We ran r2SCAN-D4//ωB97X-D3(BJ) on dissociative electron attachment to gas-phase CdH$_{2}$ yielding H⁻ and CdH (remark: not checked against measurements) and found that its thermochemical threshold E$_{th}$(0 K) is 2.28 eV.
We ran PBE0-D3(BJ)//ωB97X-D3(BJ) on the fragmentation of an isolated V(NH$_{2}$)$_{2}$ molecule into V(NH$_{2}$)⁻ and NH$_{2}$ upon electron attachment (remark: not checked against measurements) and found that its thermochemical threshold E$_{th}$(0 K) is 3.15 eV.
We ran ωB97M-V//ωB97X-D3(BJ) on the gas-phase ion-pair formation e⁻ + Ta(NEtMe)3 → Ta(NEtMe)2⁺ (rearranged) + NEtMe⁻ + e⁻ (remark: not checked against measurements; a ground state's spin is unsure) and found that its thermochemical threshold E$_{th}$(0 K) is 8.62 eV.
We ran PBE0-D3(BJ)//ωB97X-D3(BJ) on the gas-phase dissociative electron attachment e⁻ + AlMe(NiPr2) → AlMe + NiPr2⁻ (remark: not checked against measurements) and found that its thermochemical threshold E$_{th}$(0 K) is 1.71 eV.